First-principles data

HSE06+D3 gives monoclinic C16H10HgN4S4 (C2) a theoretical E_g of 3.58 eV.